formula	case	theory	remark	result
amorphous Ga-Zn oxide (Ga:Zn = 2:1)	O atom (neighbours Ga at 1.83 Å (which has 4 O), Ga at 1.89 Å (5 O), Zn at 1.94 Å (4 O)), defect-free, quenched sample 6, 1 eV broadening, energy scale calibrated to ZnO's measured peak	LAK with a full core hole on r²SCAN geometries	not checked against measurements; a learned potential made the glass	peak cross-section of the O K-edge absorption (the only peak) 1.19 Mb
amorphous Ga-Zn mixed oxide with a molar Ga-to-Zn ratio of 1:1	O atom (neighbours Ga at 1.87 Å (which has 4 O), Zn at 1.99 Å (4 O), Zn at 2.04 Å (4 O), Zn at 2.08 Å (4 O)), pristine, quenched model 8, 1 eV broadening, energies calibrated against the measured ZnO peak	LAK with a full core hole on r²SCAN geometries	not checked against measurements; a learned potential made the glass	peak cross-section of the O K-edge absorption (1st of 2 peaks) 1.27 Mb; peak cross-section of the O K-edge absorption (2nd of 2 peaks) 0.81 Mb
amorphous In-Ga mixed oxide with a molar In-to-Ga ratio of 1:5	O atom (neighbours Ga at 1.90 Å (which has 4 O), Ga at 1.93 Å (4 O), Ga at 2.12 Å (5 O), In at 2.20 Å (6 O)), pristine, quenched model 7, 1 eV broadening, energies calibrated against the measured ZnO peak	r²SCAN with half a core hole	not checked against measurements; a learned potential made the glass	peak cross-section of the O K-edge absorption (1st of 2 peaks) 1.21 Mb; peak cross-section of the O K-edge absorption (2nd of 2 peaks) 1.12 Mb
a-InGaZnO4 at a low density of 5.53 g/cm³	O atom (neighbours Ga at 1.85 Å (which has 4 O), Ga at 1.87 Å (4 O), In at 2.21 Å (5 O); 2.94 Å from the defect) at an O vacancy (charge 0; the missing O was bonded to 2 In and 1 Ga; nearest metals Ga at 1.8 Å, In at 1.8 Å, In at 2.7 Å, Ga at 2.9 Å and Zn at 3.3 Å), 1 eV line broadening, absolute energy scale set by the measured peak of ZnO	r²SCAN with half a core hole	not checked against measurements; a learned potential made the glass	peak cross-section of the O K-edge absorption (1st of 4 peaks) 1.20 Mb; peak cross-section of the O K-edge absorption (2nd of 4 peaks) 0.90 Mb; peak cross-section of the O K-edge absorption (3rd of 4 peaks) 0.70 Mb; peak cross-section of the O K-edge absorption (4th of 4 peaks) 0.54 Mb
In-Ga-Zn oxide (amorphous, 2:3:1 metal atomic ratio)	O atom (neighbours Zn at 1.92 Å (which has 4 O), Ga at 1.92 Å (4 O), Ga at 1.97 Å (5 O), In at 2.28 Å (6 O)), pristine, quenched model 6, 1 eV broadening, energies calibrated against the measured ZnO peak	r²SCAN with a full core hole	not checked against measurements; a learned potential made the glass	peak cross-section of the O K-edge absorption (1st of 2 peaks) 1.51 Mb; peak cross-section of the O K-edge absorption (2nd of 2 peaks) 0.60 Mb
amorphous In-Zn mixed oxide with a molar In-to-Zn ratio of 1:5	O atom (neighbours Zn at 1.91 Å (which has 4 O), Zn at 1.96 Å (4 O), Zn at 2.01 Å (4 O), Zn at 2.24 Å (4 O)), pristine, quenched model 4, 1 eV broadening, energies calibrated against the measured ZnO peak	r²SCAN with a full core hole	not checked against measurements; a learned potential made the glass	peak cross-section of the O K-edge absorption (1st of 3 peaks) 0.98 Mb; peak cross-section of the O K-edge absorption (2nd of 3 peaks) 0.40 Mb; peak cross-section of the O K-edge absorption (3rd of 3 peaks) 0.39 Mb
Ga2O3 in the amorphous phase	O atom (neighbours Ga at 1.84 Å (which has 4 O), Ga at 1.85 Å (4 O), Ga at 2.11 Å (6 O); 3.77 Å from the defect) at an O vacancy (charge +2; the missing O was bonded to 3 Ga; nearest metals Ga at 1.6 Å, Ga at 2.5 Å, Ga at 2.7 Å, Ga at 3.2 Å and Ga at 3.3 Å), 1 eV line broadening, absolute energy scale set by the measured peak of ZnO	r²SCAN with a full core hole	not checked against measurements; a learned potential made the glass	peak cross-section of the O K-edge absorption (1st of 4 peaks) 0.88 Mb; peak cross-section of the O K-edge absorption (2nd of 4 peaks) 1.16 Mb; peak cross-section of the O K-edge absorption (3rd of 4 peaks) 0.80 Mb; peak cross-section of the O K-edge absorption (4th of 4 peaks) 0.42 Mb
amorphous In-Ga oxide (In:Ga = 1:2)	O atom (neighbours Ga at 1.76 Å (which has 4 O), Ga at 1.77 Å (4 O)), defect-free, quenched sample 7, 1 eV broadening, energy scale calibrated to ZnO's measured peak	r²SCAN with half a core hole	not checked against measurements; a learned potential made the glass	peak cross-section of the O K-edge absorption (1st of 3 peaks) 1.04 Mb; peak cross-section of the O K-edge absorption (2nd of 3 peaks) 1.08 Mb; peak cross-section of the O K-edge absorption (3rd of 3 peaks) 0.46 Mb
In-Ga-Zn oxide (amorphous, 1:4:1 metal atomic ratio)	O atom (neighbours Ga at 1.81 Å (which has 4 O), Zn at 1.92 Å (4 O), Zn at 1.97 Å (4 O); 2.63 Å from the defect) at an O vacancy (charge +2; the missing O was bonded to 2 Ga and 2 Zn; nearest metals Ga at 2.0 Å, Zn at 2.4 Å, Ga at 2.8 Å, Zn at 2.9 Å and Zn at 3.3 Å), 1 eV line broadening, absolute energy scale set by the measured peak of ZnO	LAK with a full core hole on r²SCAN geometries	not checked against measurements; a learned potential made the glass	peak cross-section of the O K-edge absorption (1st of 6 peaks) 1.00 Mb; peak cross-section of the O K-edge absorption (2nd of 6 peaks) 0.80 Mb; peak cross-section of the O K-edge absorption (3rd of 6 peaks) 0.81 Mb; peak cross-section of the O K-edge absorption (4th of 6 peaks) 0.74 Mb; peak cross-section of the O K-edge absorption (5th of 6 peaks) 0.42 Mb; peak cross-section of the O K-edge absorption (6th of 6 peaks) 0.51 Mb
In-Ga-Zn oxide (amorphous, 2:2:1 metal atomic ratio)	O atom (neighbours Ga at 1.95 Å (which has 5 O), Ga at 2.01 Å (5 O), In at 2.18 Å (6 O), In at 2.42 Å (5 O)), pristine, quenched model 5, 1 eV broadening, energies calibrated against the measured ZnO peak	r²SCAN with half a core hole	not checked against measurements; a learned potential made the glass	peak cross-section of the O K-edge absorption (1st of 2 peaks) 1.10 Mb; peak cross-section of the O K-edge absorption (2nd of 2 peaks) 1.38 Mb
In-Ga-Zn oxide (amorphous, 1:2:1 metal atomic ratio)	O atom (of a hydroxyl; neighbours Ga at 1.93 Å (which has 5 O), Ga at 1.94 Å (4 O); H at 0.970 Å; 0.97 Å from the defect) at interstitial H (charge +1; as a hydroxyl; nearest metals Ga at 2.5 Å, Ga at 2.5 Å, Zn at 2.9 Å, In at 3.0 Å and In at 3.9 Å), 1 eV line broadening, absolute energy scale set by the measured peak of ZnO	r²SCAN with a full core hole	not checked against measurements; a learned potential made the glass	peak cross-section of the O K-edge absorption (1st of 2 peaks) 1.39 Mb; peak cross-section of the O K-edge absorption (2nd of 2 peaks) 1.46 Mb
In-Ga-Zn oxide (amorphous, 3:2:1 metal atomic ratio)	O atom (neighbours Ga at 1.81 Å (which has 4 O), Ga at 1.88 Å (5 O), In at 2.10 Å (6 O); 3.44 Å from the defect) at an O vacancy (charge 0; the missing O was bonded to 3 In and 1 Ga; nearest metals In at 1.9 Å, In at 2.1 Å, In at 2.4 Å, Ga at 2.4 Å and Ga at 3.7 Å), 1 eV line broadening, absolute energy scale set by the measured peak of ZnO	r²SCAN with half a core hole	not checked against measurements; a learned potential made the glass; it may ionize in a larger cell	peak cross-section of the O K-edge absorption (1st of 4 peaks) 0.80 Mb; peak cross-section of the O K-edge absorption (2nd of 4 peaks) 0.85 Mb; peak cross-section of the O K-edge absorption (3rd of 4 peaks) 1.22 Mb; peak cross-section of the O K-edge absorption (4th of 4 peaks) 0.43 Mb
In-Ga-Zn oxide (amorphous, 2:1:3 metal atomic ratio)	O atom (neighbours Zn at 2.02 Å (which has 4 O), Zn at 2.04 Å (4 O), In at 2.12 Å (5 O), Zn at 2.21 Å (5 O); 2.69 Å from the defect) at an O vacancy (charge +2; the missing O was bonded to 2 In and 1 Zn; nearest metals Zn at 2.1 Å, In at 2.2 Å, In at 2.3 Å, In at 3.3 Å and Zn at 3.5 Å), 1 eV line broadening, absolute energy scale set by the measured peak of ZnO	LAK with a full core hole on r²SCAN geometries	not checked against measurements; a learned potential made the glass	peak cross-section of the O K-edge absorption (1st of 2 peaks) 1.05 Mb; peak cross-section of the O K-edge absorption (2nd of 2 peaks) 0.57 Mb
In-Ga-Zn oxide (amorphous, 4:1:1 metal atomic ratio)	O atom (neighbours In at 2.09 Å (which has 4 O), In at 2.14 Å (5 O), In at 2.19 Å (5 O), In at 2.29 Å (6 O); 2.28 Å from the defect) at an O vacancy (charge +2; the missing O was bonded to 4 In; nearest metals In at 2.2 Å, In at 2.4 Å, In at 2.5 Å, In at 2.7 Å and In at 3.6 Å), 1 eV line broadening, absolute energy scale set by the measured peak of ZnO	r²SCAN with half a core hole	not checked against measurements; a learned potential made the glass	peak cross-section of the O K-edge absorption (1st of 2 peaks) 1.32 Mb; peak cross-section of the O K-edge absorption (2nd of 2 peaks) 0.74 Mb
amorphous Ga-Zn mixed oxide with a molar Ga-to-Zn ratio of 1:5	O atom (neighbours Zn at 1.93 Å (which has 4 O), Zn at 1.96 Å (4 O), Zn at 1.99 Å (5 O), Zn at 2.10 Å (5 O)), pristine, quenched model 3, 1 eV broadening, energies calibrated against the measured ZnO peak	r²SCAN with half a core hole	not checked against measurements; a learned potential made the glass	peak cross-section of the O K-edge absorption (1st of 3 peaks) 1.02 Mb; peak cross-section of the O K-edge absorption (2nd of 3 peaks) 1.02 Mb; peak cross-section of the O K-edge absorption (3rd of 3 peaks) 0.53 Mb
amorphous In-Ga-Zn oxide (In:Ga:Zn = 2:1:1)	O atom (neighbours Zn at 1.89 Å (which has 4 O), Zn at 1.89 Å (4 O), In at 2.06 Å (5 O)), defect-free, quenched sample 7, 1 eV broadening, energy scale calibrated to ZnO's measured peak	LAK with a full core hole on r²SCAN geometries	not checked against measurements; a learned potential made the glass	peak cross-section of the O K-edge absorption (1st of 3 peaks) 0.90 Mb; peak cross-section of the O K-edge absorption (2nd of 3 peaks) 0.72 Mb; peak cross-section of the O K-edge absorption (3rd of 3 peaks) 0.51 Mb